Computed values

crystal & space group & case & functional & shortest bromine-tantalum distance [Å] & shortest bromine-nitrogen distance [Å] & off-centre distance of bromine from the closest ideal nitrogen site (vacated) [Å] \\
\hline
TaN & P-62m & Br trapped at a vacancy of N, Br next to 5 Ta and 6 N & r2SCAN & 2.30 & 2.79 & 0.20 \\